Compound; Case; Functional; Remark; Result
H-covered Si(001)-2×1; "reaction GeH3SiH3(g) + H* → SiH3* + GeH4(g) (exchange with a surface group; the molecule's Si atom gives one of its own H atoms to the leaving group, and takes the surface's) at a surface Si atom, 2.36 nm² cell"; r2SCAN+rVV10; its k-points omit Γ, so the gap may be too wide; vacuum-aligned lowest empty level of the slab after reaction and purge of any gaseous product -3.41 eV
α-cristobalite SiO₂(101) surface with 4.9 single silanol groups/nm²; reaction O-H* + SiH3Cl → O-SiH3* + HCl (first ligand exchange), 1.63 nm² supercell; HSE06-D3(BJ)//r2SCAN+rVV10; -; vacuum-aligned lowest empty level of the slab after reaction and purge of any gaseous product -1.34 eV
β-Si3N4(0001) with 6.0 NH2 and 6.0 NH per nm²; "reaction N-Ti(NMe2)3* + N2H4 → N-Ti(NMe2)2(NHNH2)* + HNMe2 (co-reactant's ligand exchange; following N-H* + Ti(NMe2)4 → N-Ti(NMe2)3* + HNMe2; the grafted Ti is bonded to one NH of the surface), 1.50 nm² cell"; HSE06-D3(BJ)//r2SCAN+rVV10; -; vacuum-aligned lowest empty level of the slab after reaction and purge of any gaseous product -0.94 eV
Ge(111) with a monolayer of H (one on each outermost Ge atom); etch step (*Ge)SiH2Cl + H2O(g) → *GeH + SiH2Cl(OH)(g) (H2O breaking the last Si-Ge back bond), 1.25 nm² surface cell; r2SCAN+rVV10; its k-points omit Γ, so the gap may be too wide; vacuum-aligned lowest unoccupied level of the product slab, free of gaseous products -3.20 eV